## reaction Al(CH3)3* → Al(CH3)2* + CH3* on Al/Co-terminated CoAl(110) precovered with 6.6 Cl per nm², 0.91 nm² surface supercell
rev-vdW-DF2 results
remark: this method missed its lab check on clean surfaces' barriers; the saddle has no imaginary mode on a rigid slab; the layer rearranges into a higher form than its reference, and a lower one may exist; DFT didn't follow the whole path
reaction barrier measured from the adsorbed reactant: 0.27 eV
reverse activation barrier from the separately adsorbed products: 0.89 eV

## interstitial hydrogen near the interfaces of Si3N4 with the two polar faces of GaN, Si3N4/GaN(000-1) (N face) interface 2, 2.5 Å into the GaN, 1 N bonded at q = +1, 2 Ga bonded at q = -1
HSE06 results
remark: one site in one model; this method missed its lab check
(+1/-1) charge transition level above the VBM of GaN: 3.08 eV
thermodynamic transition level (+1/-1), energy below the conduction band edge of GaN: 0.13 eV
(+1/-1) charge transition level above the VBM of amorphous Si3N4: 2.82 eV
energy from the +1/-1 transition level up to the amorphous Si3N4 CBM: 1.63 eV

## rutile SnO2 in P42/mnm, Mg on Sn's site, net spin 1 μB at charge -1 and 0 μB at charge -2
r2SCAN results
remark: this method missed its lab check
charge-state transition level (-2/-1) referenced to the VBM: 0.59 eV
charge-state transition level (-2/-1) under the CBM: 1.19 eV

## normal Si-O bond close to the Si(001)/HfO2 interface, 0.4 Å into the Si from interface 1, the upper (001) face of Si against HfO2, total charge 0, reaction: Si-O + H2O → Si-OH + H-O
r2SCAN+rVV10 + transition-state theory with a kT/h prefactor results
remark: one path at one site in one model; the bonds that change differ from those named; not checked against measurements
lg(k_f/s⁻¹), ZPE-corrected, at 125 °C: -5.1
lg(k_f/s⁻¹), ZPE-corrected, at 400 °C: 2.5
zero-point-corrected log10 of the reverse reaction rate in s⁻¹ at 125 °C: 3.8
zero-point-corrected log10 of the reverse reaction rate in s⁻¹ at 400 °C: 7.7

## (110) surface of germanium with every outermost atom terminated by a single hydrogen atom, etch step (*Ge)(*GeH)2Ge(OH) + H2O(g) + H2O(g) → (*Ge)(*GeH)Ge(OH)2 + *GeH2 + H2O(g) (H2O breaking the Ge-Ge chain bond, with a second H2O as the proton's relay), 1.36 nm² supercell
transition-state theory on HSE06-D3(BJ)//r2SCAN+rVV10 results
remark: r2SCAN+rVV10 missed its lab check on barriers; a lower path may exist
log10(k/s⁻¹) for barrier crossing from the adsorbed state at 25 °C: -28.2
log10(k/s⁻¹) for barrier crossing from the adsorbed state at 250 °C: -11.3
log10(k/s⁻¹) for barrier crossing from the adsorbed state at 600 °C: -2.3

## NbAl3 in I4/mmm, Ga in solid solution, chemical-potential range limited by precipitation of the pure elements or by vacancies forming spontaneously, without other compounds as competing phases
PBEsol on r2SCAN geometries results
remark: the same calculation in r2SCAN missed its lab check
activation energy for Al-vacancy-mediated diffusion at equilibrium under Nb-rich conditions, referenced to the most stable site: 2.67 eV
activation energy for Al-vacancy-mediated diffusion at equilibrium under Al-rich conditions, referenced to the most stable site: 3.24 eV

## hexagonal SiC (4H, P6₃mc) with 1.3×10²¹ Zn atoms/cm³ occupying 2.78% of the C positions, neutral dopants periodically arranged on hexagonal sites (4 Si neighbors, symmetry 3m), undoped lattice constants from r2SCAN, SOC omitted
HSE06 on r2SCAN geometries results
remark: not checked against measurements; another form is close in energy, and other methods may prefer it
computed mean energy of the lowest majority-spin impurity band in the gap above the valence band edge: 0.80 eV
computed lower band edge of the lowest impurity band in the majority-spin channel inside the gap, above the valence-band top: 0.64 eV
computed maximum energy of the lowest majority-spin defect band in the gap above the valence band edge: 1.18 eV
filling of the lowest majority-spin dopant-induced band inside the gap: 100 %
Zn-projected weight of the lowest spin-majority gap impurity band: 29 %
share on Zn's neighbours of the lowest majority-spin impurity band in the gap: 32 %

## single O atom adsorbed on W(100)
transition-state theory on RPBE with r2SCAN+rVV10's prefactor results
remark: the same calculation in r2SCAN+rVV10 missed its lab check on barriers
Γ_hop per path in the second easiest direction at 25 °C: 2700 s⁻¹
Γ_hop per path in the second easiest direction at 100 °C: 240000 s⁻¹
Γ_hop per path in the second easiest direction at 250 °C: 4.1e+07 s⁻¹
Γ_hop per path in the second easiest direction at 400 °C: 7e+08 s⁻¹

## monolayer GaSe-type InS on a polar monolayer of α-In2Se3-type Ga2Se3, 1×1 on 1×1 cells, the polar layer strained to fit, the polar layer's dipole towards GaSe-type InS, which lies on its fourfold side
r2SCAN+rVV10 results
remark: not checked against measurements
binding energy between the layers: 15.08 meV Å⁻²
distance from the top atomic plane of the lower layer to the bottom atomic plane of the upper layer: 3.110 Å
electrostatic potential step ΔV (upper minus lower vacuum): 1.180 V
electron transfer from the polar layer to GaSe-type InS: 1.23 ×10¹² cm⁻²

## bare m-HfO2(-111), band of the antisymmetric Si-C stretch of CH3 bonded to Si (mixed with the rock of CH3 bonded to Si; skeletal bend at Si bonded to two C, N and O; one mode per cell) at the reacting site after the step SiMe2(NMe2)2 → SiMe2(NMe2)* + NMe2*, 1.3 nm² supercell
r2SCAN+rVV10 results
remark: such values missed their lab check in r2SCAN+rVV10; the product may have lower forms
ω_harm: 802 1/cm
harmonic wavenumber with deuterium substituted for hydrogen: 725 1/cm

## non-crystalline Ga2O3, Ga atom (bonded to 5 O at 1.84 to 2.03 Å), pristine structure from quench run 6
r2SCAN with semicore states results
remark: such values missed their lab check; a learned potential made the glass; the sign means little, as η is near 1
⁷¹Ga quadrupolar coupling constant C_Q: -27.2 MHz

## clean Ru(10-10), ordered monolayer of the thiol C4H10S (R-SH → RS* + ½ H2, R = butyl), 4.36 molecules per square nanometre, with 1 in the computational cell
r2SCAN+rVV10 on rev-vdW-DF2 geometries results
remark: not checked against measurements
monolayer formation energy per molecule from the uncoated substrate and the vapor (negative values favorable): -2.80 eV
work function of the surface without the monolayer: 4.84 eV

## GaAl3P4 in P-43m, B atom occupying a P lattice site (BP), atomically ordered alloy
HSE06 results
q_max (stable charge states): 0.00 e
q_min (lowest stable charge state): -2 e

## hydroxylated α-cristobalite SiO2(101) (single silanols, 4.9 OH/nm²), Cl atom (in AlCl; bonded to Al) of the adsorbed product of the step O-H* + O-AlCl2* → (O)2AlCl* + HCl (earlier: AlCl3 monomer binds at O-H and loses Cl as HCl), areal coverage of 0.61 per square nanometer
r2SCAN on r2SCAN+rVV10 geometries results
remark: the product may have lower forms
ground-state Bader charge of Cl: -0.81 e
Bader charge of Cl with the core hole (hole charge included): 0.06 e
adsorbate Bader electron gain in the core-hole state (overstates charge transfer): 0.12

## Al-doped rutile TiO2 with 2 Al replacing Ti and 1 O vacancy per 8 formula units, lowest-energy configuration found, (001) film epitaxially strained to RuO2, space group Cm, axes of the ideal rutile cell with a ≤ b
LDA results
remark: not checked against measurements; the film keeps a shear from its dopants' order; undoped rutile TiO2 comes out much too soft; includes local shifts around the defects
polarization estimated from nominal ionic charges: 10.5 μC/cm2

## In on Si's site near the interface of amorphous SiO2 on amorphous InGaZnO4, 1.4 Å into the amorphous SiO2 from interface 1, at a site bonded to 4 O
HSE06 results
remark: one site in one model; this method missed its lab check
a_iso (17O, atom with the most spin, q = 0): -87.8 MHz